NiCp2 adsorbed on Ni/Si-terminated NiSi(111) precovered with 5.2 Cl per nm², 1.54 nm² cell by rev-vdW-DF2 (remark: the layer rearranges into a higher form than its reference, and a lower one may exist; the search may have missed a lower arrangement of the layer) → smallest bond length between C of the adsorbate and Si of the surface 1.98 angstrom, longest intra-adsorbate Ni-C bond length 2.15 angstrom, maximum C-C bond length within the adsorbate 1.55 angstrom
Co/Si-terminated CoSi2(110) with adsorbed CHC(CH)N by rev-vdW-DF2 → smallest bond length between C of the adsorbate and Si of the surface 1.87 angstrom, smallest bond length between C of the adsorbate and Co of the surface 2.03 angstrom, smallest bond length between N of the adsorbate and Si of the surface 1.83 angstrom, carbon–hydrogen bond length in the adsorbate 1.10 angstrom, carbon–carbon bond length in the adsorbate 1.49 angstrom, carbon–nitrogen bond length in the adsorbate 1.33 angstrom